Q: What does r2SCAN linear response, mean field give for cubic perovskite rubidium nickel trifluoride?
A: The mean-field Néel temperature by linear response is 357 K.

Task: estimate the HSE06 result for ScSb3F12 (Cm).
Answer: computed band gap 6.20 eV

Q: What does PBE give for H3BOF4 (R3)?
A: The magnetic moment is 0.00 μB per atom.

Q: What does r2SCAN give for RbCu2O2 (Cmcm)?
A: The volume is 15.3 Å³ per atom.